Computed values

| Formula | System | Functional | Remark | net areal density of Ir atoms added per cycle at 100 °C [atoms/nm²] | net areal density of Ir atoms added per cycle at 200 °C [atoms/nm²] |
|---|---|---|---|---|---|
| thermal ALD of iridium on the Ir(211) surface from sequential doses of (methylcyclopentadienyl)(1,3-cyclohexadiene)iridium(I) and HCOOH | doses: 10 Pa for 2 s then 100 Pa for 10 s, with 5 s purges, chd: 1,3-cyclohexadiene | a mean-field microkinetic model on RPBE//rev-vdW-DF2 (worse than guessing on published processes) | this model missed its lab check; every site acts as a step edge in the model; the precursor already loosens a ligand as it lands; the model has no sink for the precursor's carbon, so any that stays limits growth; no growth of Ir, with solid C favoured; that may be false, as this functional puts deposition too far uphill; not yet steady | 0.038 | 0.069 |